Calculated properties

transition-state theory with Eckart tunneling on ωB97M-V//ωB97X-D3(BJ) (ωB97X-V for some structures) gives the gas-phase formation of WH3(O)F and SiH3F from WH2(O)F2 and SiH4 via ligand exchange (remark: not checked against measurements) a log10 of the reaction probability per collision (100 °C, high-pressure limit) of -10.1, a log10 of the reaction probability per collision (200 °C, high-pressure limit) of -8.9, a log10 of the reaction probability per collision (300 °C, high-pressure limit) of -8.0 and a log10 of the reaction probability per collision (400 °C, high-pressure limit) of -7.5.

transition-state theory with Eckart tunneling on ωB97M-V//ωB97X-D3(BJ) predicts that the gas-phase reaction CoCp(CO) + Si(OOH)(OSiH3)3 → CoH(OOSi(OSiH3)3)Cp(CO) (second reactant: a molecular model of a hydroperoxide; surface modeled: silica) (remark: not checked against measurements; needs a change of spin, so may be far slower) has a log10 of the reaction probability per collision (100 °C, singlet path, high-pressure limit) of -17.5, a log10 of the reaction probability per collision (200 °C, singlet path, high-pressure limit) of -15.7, a log10 of the reaction probability per collision (300 °C, singlet path, high-pressure limit) of -14.5 and a log10 of the reaction probability per collision (400 °C, singlet path, high-pressure limit) of -13.6.

transition-state theory with Eckart tunneling on ωB97M-V//ωB97X-D3(BJ) gives the gas-phase protolysis ScBr3 + CH3C(O)OH → Sc(CH3C(O)O)Br2 + HBr (remark: this method missed its lab check on rates; in ωB97M-V at 300 °C it's limited by collisions, so only an upper bound; overstated, as the saddle lies below the reactants) a log10 of the reaction probability per collision (100 °C, high-pressure limit) of 0.0, a log10 of the reaction probability per collision (200 °C, high-pressure limit) of 0.0, a log10 of the reaction probability per collision (300 °C, high-pressure limit) of 0.0 and a log10 of the reaction probability per collision (400 °C, high-pressure limit) of -0.2.

transition-state theory with Eckart tunneling on ωB97M-V//ωB97X-D3(BJ) predicts that the gas-phase reaction Al(CH3)3 + SiCl(OSiH3)3 → Al(CH3)2Cl + Si(CH3)(OSiH3)3 (second reactant: a molecular model of a chloride; surface modeled: silica) (remark: not checked against measurements) has a log10 of the reaction probability per collision (100 °C, high-pressure limit) of -17.6, a log10 of the reaction probability per collision (200 °C, high-pressure limit) of -15.4, a log10 of the reaction probability per collision (300 °C, high-pressure limit) of -13.8 and a log10 of the reaction probability per collision (400 °C, high-pressure limit) of -12.7.

transition-state theory with Eckart tunneling on ωB97M-V//ωB97X-D3(BJ) gives the gas-phase silylation reaction Ti(CH3)Cl3 + Si2Cl6 → Ti(SiCl3)(CH3)Cl2 + SiCl4 (remark: not checked against measurements) a log10 of the reaction probability per collision (100 °C, high-pressure limit) of -35.7, a log10 of the reaction probability per collision (200 °C, high-pressure limit) of -29.5, a log10 of the reaction probability per collision (300 °C, high-pressure limit) of -25.5 and a log10 of the reaction probability per collision (400 °C, high-pressure limit) of -22.6.

transition-state theory with Eckart tunneling on ωB97M-V//ωB97X-D3(BJ) predicts that the gas-phase reaction WO2Cl2 + (CH3)3CNH2 → WO2((CH3)3CNH)Cl + HCl (remark: this method missed its lab check on rates) has a log10 of the reaction probability per collision (100 °C, high-pressure limit) of -10.9, a log10 of the reaction probability per collision (200 °C, high-pressure limit) of -9.9, a log10 of the reaction probability per collision (300 °C, high-pressure limit) of -9.3 and a log10 of the reaction probability per collision (400 °C, high-pressure limit) of -8.8.

transition-state theory with Eckart tunneling on ωB97M-V//ωB97X-D3(BJ) predicts that the gas-phase formation of Al(CH3)BrCl and BBr2CH3 from Al(CH3)2Cl and BBr3 via ligand exchange (remark: not checked against measurements) has a log10 of the reaction probability per collision (100 °C, high-pressure limit) of -7.8, a log10 of the reaction probability per collision (200 °C, high-pressure limit) of -7.5, a log10 of the reaction probability per collision (300 °C, high-pressure limit) of -7.2 and a log10 of the reaction probability per collision (400 °C, high-pressure limit) of -7.0.

transition-state theory with Eckart tunneling on ωB97M-V//ωB97X-D3(BJ) predicts that the gas-phase protolysis TaF4I + HI → TaF3I2 + HF (remark: this method missed its lab check on rates) has a log10 of the reaction probability per collision (100 °C, high-pressure limit) of -10.1, a log10 of the reaction probability per collision (200 °C, high-pressure limit) of -8.9, a log10 of the reaction probability per collision (300 °C, high-pressure limit) of -8.0 and a log10 of the reaction probability per collision (400 °C, high-pressure limit) of -7.4.